compound & space group & case & functional & remark & transition level ε(-/+) measured from the VBM [eV] & transition level ε(-/+) measured down from the CBM [eV] \\
\hline
diamond-cubic Ge & Fd-3m & Ce on Ge's site & r²SCAN with HSE06 band edges & an unsure finite-size correction; spin-orbit coupling matters here, and is left out; less sure for a partly filled d or f shell; not converged with the cell's size; this method missed its lab check & 0.17 & 0.59 \\